Within DD-PBE0 on HSE06 geometries, a Mn-for-Ga substitution adjacent to an Al-for-Ga substitution (Mn_Ga–Al_Ga) in wurtzite GaN [P6_3mc, no. 186] (charge +1, spin 3/2, about C1 symmetry, nucleus: Ga with 4 N at 1.93 to 2.00 Å, 3.22 Å from the atom with the most spin) is found to have a CQ(⁶⁹Ga) of 15.1 MHz and a net spin within the atom's Voronoi cell of 0.011 electrons.